Calculated properties

## zinc-blende GaAs (F-43m), Si on Ga's site next to a vacancy of Ga, charge -1, spin 1/2, about C1 symmetry, nucleus: As with 4 Ga at 2.45 to 2.48 Å, 4.08 Å from the atom with the most spin
HSE results
remark: the isotropic part lacks core polarization; in a test radical the isotropic part was over 25% off the all-electron value
isotropic ⁷⁵As hyperfine coupling a: 19.1 MHz
axial ⁷⁵As hyperfine coupling b (A∥ = a + 2b): 16.9 MHz